CdSn2Se2Te in Fmmm / PET-OMat-S (machine-learned potential) / elastic-constant Debye temperature T_D: 180.1 K
LiSnNO in Pmmn / DFT-PBEsol / elastic-constant Debye temperature T_D: 526.9 K
Sr2CdGeN in P21/m, in the unit cell of Sr2ZnGeN / DFT-r2SCAN / elastic-constant Debye temperature T_D: 268.2 K
Pd2CuGa in P4/mmm / DFT-PBEsol / elastic-constant Debye temperature T_D: 359.7 K
PtPd2Cu in P4/mmm / DFT (LDA) / elastic-constant Debye temperature T_D: 311.6 K
NbPd4Au3 in I4/mmm / PET-OMat-S (machine-learned potential) / elastic-constant Debye temperature T_D: 253.4 K
Ta2CrCo in P4/mmm / DFT-HSE06 / elastic-constant Debye temperature T_D: 352.4 K
Gd3ZrO in P-4m2 / DFT-PBEsol / elastic-constant Debye temperature T_D: 255.5 K
CsZnP in P-6m2 / BEEF-vdW / elastic-constant Debye temperature T_D: 241.5 K
Na2ZnSnSSe3 in Cm / DFT-PBEsol / elastic-constant Debye temperature T_D: 186.0 K
Fe3As in Pm-3m / DFT-r2SCAN / elastic-constant Debye temperature T_D: 415.8 K
Ir4SiGe in Pmn21, in the unit cell of Co4SiGe / DFT-PBEsol / elastic-constant Debye temperature T_D: 551.9 K
α-CW2 in P-3m1 / DFT-PBEsol / elastic-constant Debye temperature T_D: 451.2 K; vs experimental value: CW2 (phase not stated): Debye temperature = 330 K
In2Ga2P3Sb in Cm / SevenNet-0 (machine-learned potential) / elastic-constant Debye temperature T_D: 229.8 K
TiAl7 in Fm-3m / DFT-r2SCAN (remark: doubtful) / elastic-constant Debye temperature T_D: 477.5 K
Ti5Cd3 in Cmmm / DFT-PBEsol / elastic-constant Debye temperature T_D: 333.2 K